Simulation summary

Task: estimate the DFT-HSE06 result for MoSi2-type U2Mo.
Answer: atomic volume 18 Å³ per atom